First-principles data

HfBi2 [P4/nmm] by r2SCAN => elastic modulus C33 152.6 GPa, elastic modulus C44 26.30 GPa, Poisson's ratio νH in the Hill approximation 0.312, polycrystalline longitudinal sound velocity 3.197 km s⁻¹, polycrystalline transverse sound velocity 1.672 km s⁻¹, Debye temperature ΘD from the average sound velocity 185.5 K
Sr2H2O2ClBr [P3m1] by PBEsol => elastic modulus C33 62.32 GPa, elastic modulus C44 10.92 GPa, median energy of optical excitations 9.136 eV, Poisson's ratio νH in the Hill approximation 0.324, polycrystalline longitudinal sound velocity 4.066 km s⁻¹, polycrystalline transverse sound velocity 2.076 km s⁻¹